Simulation summary

RPA@PBEsol//r2SCAN+rVV10 gives HCl adsorbed on bare Cu(100) (coverage 0.99 per nm², intact) (remark: not checked against measurements; at best metastable, as a reacted form is lower in r2SCAN+rVV10) an electronic adsorption energy ΔE_ads, exothermic negative of -0.07 eV.